First-principles data

Within r²SCAN+rVV10, a (10-1) slab of NbS3-HP (top layer S, then 2 S) is found to have a work of cleavage of 24.1 meV/Å² and an average surface stress (fxx + fyy)/2 (positive in tension) of 0.1 N/m. A Cl substitutional on S in CoSbS3 (Pnma) (4c position, (x, y, z) = (0.18, 0.25, 0.49)) was studied in HSE06, where its E(+1/0) - E_VBM equals 0.82 eV and its E_CBM - E(+1/0) equals 0.23 eV. Within r2SCAN, a (100) slab of FeNi2 (C2/m) (top layer FeNi, then 2 Ni) is found to have an average surface stress (fxx + fyy)/2 (positive in tension) of 1.2 N/m. Be on In's site next to C on P's site in zinc-blende InP (F-43m) was studied in HSE06 (remark: shallow levels aren't counted), where its min. stable charge state equals -2 e. Within r2SCAN, the (112) surface of Fe6AlGe (P4/mmm) (ending in Fe6AlGe over Fe6AlGe) is found to have a WF of 4.7 eV. A K monovacancy in trigonal K2GeF6 was studied in r²SCAN with HSE06 band edges (remark: further charges may be stable), where its E(0/-1) - E_VBM equals 2.54 eV and its E_CBM - E(0/-1) equals 6.21 eV. Within r2SCAN, a (100) slab of CuAl5S8 thiospinel (top layer half a plane of Cu, then 2 S, from the bulk band edges) is found to have an ionization potential of 5.5 eV. Within DD-RSH-CAM, S vacancy in IrPS (P213) is found to have an E(-1/-2) - E_VBM of 2.40 eV and an E_CBM - E(-1/-2) of 0.12 eV.